First-principles data

crystal, space group, system, method, remark, result
4H-carborundum, -, "vacancy–F defect pair (Vac_Si–F_i), on the hexagonal site of Si, net spin 1 μB at charge 0 and 2 μB at charge -1", HISS, "the spin is unsure; may be a broken-symmetry spin state; other motions may carry the capture; such barriers missed their lab check, and real ones can be far lower", "nonradiative electron capture barrier in the Marcus approximation, charge state 0 before capture 0.41 eV"
tetragonal rutile tin(IV) oxide, -, "S-on-O substitution, net spin 1 μB at charge +1 and 0 μB at charge 0", r2SCAN, "one charge is never the lowest (negative U); from an extrapolated curve; such barriers missed their lab check, and real ones can be far lower", "nonradiative electron capture barrier in the Marcus approximation, charge state +1 before capture 0.18 eV; classical hole capture barrier at charge 0 from the configuration coordinate diagram 0.04 eV; Marcus barrier height for hole trapping at the defect with charge 0 0.05 eV"
monoclinic gallium sesquioxide, -, "Ca–vacancy defect pair (Ca_Ga–Vac_O), on the O site with 3 Ga neighbours at a mean 1.91 Å and the Ga site with 6 O neighbours at a mean 2.00 Å, net spin 1 μB at charge 0 and 0 μB at charge -1, in a metastable form at charge -1", HISS, "one charge is never the lowest (negative U); the host also self-traps holes; such barriers missed their lab check, and real ones can be far lower", Marcus barrier height for hole trapping at the defect with charge -1 1.12 eV
zinc monoxide, -, "C-on-O substitution, net spin 3 μB at charge +1 and 2 μB at charge 0", r2SCAN, "one charge is never the lowest (negative U); such barriers missed their lab check, and real ones can be far lower", "nonradiative electron capture barrier in the Marcus approximation, charge state +1 before capture 0.01 eV; classical hole capture barrier at charge 0 from the configuration coordinate diagram 0.00 eV; Marcus barrier height for hole trapping at the defect with charge 0 0.00 eV"
gallium monoarsenide, -, "Te–vacancy defect pair (Te_As–Vac_As), net spin 1 μB at charge +1 and 0 μB at charge 0", HISS, "one charge is never the lowest (negative U); other motions may carry the capture; one vibration describes it poorly; from an extrapolated curve; such barriers missed their lab check, and real ones can be far lower", "nonradiative electron capture barrier in the Marcus approximation, charge state +1 before capture 0.08 eV"
monoclinic zirconium(IV) oxide, P2_1/c, "O self-interstitial, net spin 0 μB at charge 0 and 1 μB at charge -1", HISS, "a lower electronic state was found; one charge is never the lowest (negative U); one vibration describes it poorly; the host also self-traps holes; from an extrapolated curve; such barriers missed their lab check, and real ones can be far lower", Marcus barrier height for hole trapping at the defect with charge -1 0.01 eV
indium monophosphide, -, "Pd-on-In substitution, net spin 2 μB at charge +1 and 3 μB at charge 0", DD-r2SCAN, "the same atoms are lower as another defect; the spin is unsure; such barriers missed their lab check, and real ones can be far lower", Marcus barrier height for hole trapping at the defect with charge 0 0.01 eV
A-type lanthanum sesquioxide, -, "C-on-La substitution, net spin 1 μB at charge -2 and 2 μB at charge -3, in a metastable form at charge -2", DD-r2SCAN, "one charge is never the lowest (negative U); the same atoms are lower as another defect; the carrier changes its orbital on the way; one vibration describes it poorly; the host also self-traps holes; such barriers missed their lab check, and real ones can be far lower", Marcus barrier height for hole trapping at the defect with charge -3 1.32 eV
cubic Y2O3, Ia-3, "Cu on Y's site, on the Y site with 6 O neighbours at a mean 2.28 Å, net spin 2 μB at charge +2 and 1 μB at charge +1", HSE06, "the same atoms are lower as another defect; the host also self-traps holes; from an extrapolated curve; such barriers missed their lab check, and real ones can be far lower", Marcus barrier height for hole trapping at the defect with charge +1 0.12 eV
hafnium zirconate, Pc, "Mg–H defect pair (Mg_Hf–H_i), net spin 1 μB at charge -2 and 0 μB at charge -3", DD-r2SCAN, "one charge is never the lowest (negative U); a lower electronic state was found; the pair isn't bound at some charges; one vibration describes it poorly; the carrier changes its orbital on the way; such barriers missed their lab check, and real ones can be far lower", "nonradiative electron capture barrier in the Marcus approximation, charge state -2 before capture 0.00 eV"
alpha-quartz SiO2, P3221, "vacancy of O next to interstitial H, net spin 0 μB at charge +1 and 1 μB at charge 0", HSE06, "one charge is never the lowest (negative U); other motions may carry the capture; one vibration describes it poorly; from an extrapolated curve; such barriers missed their lab check, and real ones can be far lower", Marcus barrier height for hole trapping at the defect with charge 0 0.33 eV
zinc-blende SiGe, F-43m, "Zn-on-Si substitution, an ordered alloy, net spin 1 μB at charge -1 and 0 μB at charge -2", HISS, "from an extrapolated curve; such barriers missed their lab check, and real ones can be far lower", "nonradiative electron capture barrier in the Marcus approximation, charge state -1 before capture 0.56 eV; classical hole capture barrier at charge -2 from the configuration coordinate diagram 0.31 eV; Marcus barrier height for hole trapping at the defect with charge -2 0.16 eV"
boron nitride, F-43m, "N-on-B antisite, net spin 1 μB at charge +1 and 0 μB at charge 0", DD-r2SCAN, "such barriers missed their lab check, and real ones can be far lower", "nonradiative electron capture barrier in the Marcus approximation, charge state +1 before capture 1.44 eV; classical hole capture barrier at charge 0 from the configuration coordinate diagram 1.39 eV; Marcus barrier height for hole trapping at the defect with charge 0 1.24 eV"
magnesium monoxide, -, "Nb-on-Mg substitution, net spin 0 μB at charge +3 and 1 μB at charge +2", HSE06, "the carrier changes its orbital on the way; such barriers missed their lab check, and real ones can be far lower", "nonradiative electron capture barrier in the Marcus approximation, charge state +3 before capture 1.36 eV; classical hole capture barrier at charge +2 from the configuration coordinate diagram 0.42 eV; Marcus barrier height for hole trapping at the defect with charge +2 0.38 eV"
indium gallium zinc oxide, P2/m, "Ga–Zn defect pair (Ga_Zn–Zn_Ga), with its cations ordered, net spin 1 μB at charge +1 and 0 μB at charge 0, in a metastable form at charge +1", DD-r2SCAN, "from an extrapolated curve; such barriers missed their lab check, and real ones can be far lower", "nonradiative electron capture barrier in the Marcus approximation, charge state +1 before capture 1.11 eV; classical hole capture barrier at charge 0 from the configuration coordinate diagram 0.01 eV; Marcus barrier height for hole trapping at the defect with charge 0 0.02 eV"
cubic diamond (carbon), -, "divacancy (V2) (Vac_C–Vac_C), net spin 1 μB at charge +1 and 2 μB at charge 0", HSE06, "the spin is unsure; such barriers missed their lab check, and real ones can be far lower", Marcus barrier height for hole trapping at the defect with charge 0 1.81 eV
alpha-aluminum(III) oxide, R-3c, "Zn–H defect pair (Zn_Al–H_i), net spin 2 μB at charge +2 and 1 μB at charge +1", HISS, "it has rearranged away from the named sites; one vibration describes it poorly; from an extrapolated curve; such barriers missed their lab check, and real ones can be far lower", Marcus barrier height for hole trapping at the defect with charge +1 0.09 eV
cadmium(II) telluride, -, "Os-on-Cd substitution, net spin 0 μB at charge +2 and 1 μB at charge +1", HSE06, "such barriers missed their lab check, and real ones can be far lower", "nonradiative electron capture barrier in the Marcus approximation, charge state +2 before capture 0.55 eV; classical hole capture barrier at charge +1 from the configuration coordinate diagram 0.03 eV; Marcus barrier height for hole trapping at the defect with charge +1 0.03 eV"
monoclinic hafnium(IV) oxide, P2_1/c, "hafnium–oxygen divacancy (Vac_Hf–Vac_O), on the O site with 3 Hf neighbours at a mean 2.08 Å, net spin 1 μB at charge +1 and 0 μB at charge 0", HISS, "the host also self-traps holes; such barriers missed their lab check, and real ones can be far lower", Marcus barrier height for hole trapping at the defect with charge 0 0.01 eV
gallium mononitride, -, "O–vacancy defect pair (O_N–Vac_Ga), net spin 1 μB at charge +1 and 2 μB at charge 0", HSE06, "the spin is unsure; may be a broken-symmetry spin state; the carrier changes its orbital on the way; such barriers missed their lab check, and real ones can be far lower", Marcus barrier height for hole trapping at the defect with charge 0 0.05 eV
ZnTe, F-43m, "Co on Zn's site, net spin 3 μB at charge 0 and 2 μB at charge -1", DD-r2SCAN, "such barriers missed their lab check, and real ones can be far lower", "nonradiative electron capture barrier in the Marcus approximation, charge state 0 before capture 0.76 eV"
aluminium nitride, -, "aluminum–nitrogen divacancy (Vac_Al–Vac_N), net spin 1 μB at charge +1 and 0 μB at charge 0, in a metastable form at charge 0", HISS, "such barriers missed their lab check, and real ones can be far lower", Marcus barrier height for hole trapping at the defect with charge 0 0.49 eV
tetragonal SrTiO3, I4/mcm, "Ag on Ti's site, net spin 0 μB at charge +1 and 1 μB at charge 0", r2SCAN, "the same atoms are lower as another defect; one charge is never the lowest (negative U); the carrier changes its orbital on the way; depends on the cell's size; may include a distortion of the host itself; such barriers missed their lab check, and real ones can be far lower", "nonradiative electron capture barrier in the Marcus approximation, charge state +1 before capture 0.22 eV; classical hole capture barrier at charge 0 from the configuration coordinate diagram 0.02 eV; Marcus barrier height for hole trapping at the defect with charge 0 0.03 eV"
beta-trisilicon tetranitride, P6_3/m, "Mg–Ti defect pair (Mg_Si–Ti_Si), net spin 0 μB at charge 0 and 1 μB at charge -1, in a metastable form at charge -1", DD-r2SCAN, "one vibration describes it poorly; the carrier changes its orbital on the way; from an extrapolated curve; such barriers missed their lab check, and real ones can be far lower", "nonradiative electron capture barrier in the Marcus approximation, charge state 0 before capture 0.85 eV; Marcus barrier height for hole trapping at the defect with charge -1 0.16 eV"